Simulation summary

1. interstitial O at the asymmetric 53° grain boundary (12 -10 -2 3)/(-4 -6 10 13) in hcp Ru, site ranked 100 of 161 from the most stable by a learned potential, 0.77 solute atoms per nm²: r2SCAN shortest O-Ru contact 1.91 Å, QTAIM (Bader) atomic charge of the O solute -0.99 e, volume of the Voronoi polyhedron around the O solute 10.5 Å³